* gas-phase reaction AlMe2(OMe) → AlMe2 + OMe: ωB97M(2)//PBE0-D3(BJ) (remark: not checked against measurements) bond dissociation enthalpy at 298 K 489.5 kJ/mol
* gas-phase reaction MoO2I2 → MoOI2 + O: CCSD(T)//PBE0-D3(BJ) (remark: not checked against measurements) bond dissociation enthalpy at 298 K 585.9 kJ/mol
* the gas-phase reaction CH2 → CH + H: r²SCAN-D4//PBE0-D3(BJ) (remark: the program warned about an electronic state) bond dissociation enthalpy at 298 K 453.2 kJ/mol
* gas-phase reaction SbBr → Sb + Br: r²SCAN-D4//PBE0-D3(BJ) bond dissociation enthalpy at 298 K 267.0 kJ/mol
* the gas-phase reaction La(C5Me5)3 → La(C5Me5)2 + C5Me5: PBE0-D3(BJ) (remark: not checked against measurements; the functionals disagree widely) bond dissociation enthalpy at 298 K 271.6 kJ/mol, reaction entropy at 298 K and 1 bar 277 J/(mol K)
* gas-phase reaction Ag(acac) → Ag + acac, acac: acetylacetonato: CCSD(T)//PBE0-D3(BJ) (remark: not checked against measurements) bond dissociation enthalpy at 298 K 233.9 kJ/mol
* gas-phase reaction Fe(hfac)3 → Fe(hfac)2 + hfac, hfac: hexafluoroacetylacetonato: r²SCAN-D4//PBE0-D3(BJ) (remark: not checked against measurements; a ground state's spin is unsure) bond dissociation enthalpy at 298 K 246.0 kJ/mol
* gas-phase reaction BiMe2(OEt) → BiMe2 + OEt: ωB97M-V//PBE0-D3(BJ) (remark: not checked against measurements) bond dissociation enthalpy at 298 K 244.5 kJ/mol, Gibbs energy of reaction at 298 K and 1 bar 191 kJ/mol, Gibbs energy of reaction at 500 K and 1 bar 153 kJ/mol, Gibbs energy of reaction at 700 K and 1 bar 115 kJ/mol